## pristine iridium (111) substrate, C atom (in C5H4; bonded to 2 C, and to 2 Ir of the surface) of the adsorbed product of the step C5H5* → C5H4* + H* (earlier: Cp is adsorbed alone), surface concentration Γ = 0.98 nm⁻²
RPBE ΔSCF on r²SCAN+rVV10 geometries results
remark: not checked against measurements; the product may have lower forms
core-level C 1s binding-energy shift (relative to C bonded to H and 2 C in gaseous CpH, C-C 1.35 to 1.46 Å, after adding the adsorbate-free surface's work function): -0.78 eV

## splitting of Mo(CH₂CHCH₂)₃(CH₂CHCH)* into Mo(CH₂CHCH₂)₃* and CH₂CHCH* on the (110) face of molybdenum with preadsorbed oxygen at 9.1 × 10¹⁴ cm⁻², slab cell with a surface area of 1.75 nm²
r²SCAN+rVV10//rev-vdW-DF2 results
remark: this method puts whole depositions too far uphill
reaction energy for separately adsorbed reactants and products: -0.93 eV